compound & system & functional & remark & coating thickness t (highest atom of the surface before coating to highest atom of the monolayer, H ignored) [Å] \\
\hline
bare Ag(111) & ordered monolayer of the phosphonic acid C7H9O3P (R-PO(OH)2 → RPO3H* + ½ H2, R = benzyl), 3.47 molecules per nm², 1 per cell & rev-vdW-DF2 & this kind of calculation missed its lab check & 7.0 \\
bare (110) surface of NiAl & ordered monolayer of C6H6O (R-OH → RO* + ½ H2, R = phenyl), surface density 4.33 molecules per nm², 2 in each cell & rev-vdW-DF2 & this kind of calculation missed its lab check & 5.5 \\